DFT results

crystal	symmetry	theory	enthalpy of formation [eV atom⁻¹]
CaNiSi2O6	C2/c	r2SCAN	-2.79